| Compound | Space group | Case | Method | Remark | Result |
|---|---|---|---|---|---|
| hexagonal ZrW2C | P6_3/mmc | - | HSE | - | near-Fermi-level density of states (DOS, window half-width ≈ 0.2 eV) 0.568 states/eV per atom |
| monoclinic Sc4GeSe2O | P2/m | - | MACE-MPA-0 (machine-learned potential) | - | ΔH_f -1.68 eV/atom |
| monoclinic CrCo2Ni2 | C2/m | - | HSE | doubtful: the cell isn't fully relaxed | ΔH_f 0.00 eV/atom |
| orthorhombic AgHS | Aem2 | biaxially strained by +1.5% in the (100) plane | evGW0@PBEsol | - | calculated band gap 3.28 eV |
| BaZnMgTe3 | Cmcm | - | r²SCAN | doubtful | mean high-frequency relative permittivity 8.371; polarization-averaged long-wavelength refractive index 2.893 |
| rhombohedral Au2GaSb | R3m | - | MACE-MPA-0 (machine-learned potential) | - | ΔH_f -0.10 eV/atom |
| tetragonal ZrNbBi | I4/mmm | - | HSE | - | ΔH_f -0.33 eV/atom |
| triclinic Zn2SiSeS3 | P1 | - | PET-OMAD-S (machine-learned potential) | - | modulus of rigidity (Hill average) 29.36 GPa; Young's modulus (Voigt–Reuss–Hill average) 73.22 GPa; Poisson's ratio (Hill) 0.247; longitudinal sound speed in the polycrystalline material 4.725 km s⁻¹; transverse sound velocity v_t of the polycrystalline aggregate 2.739 km s⁻¹; elastic Debye temperature θ_D 332.1 K |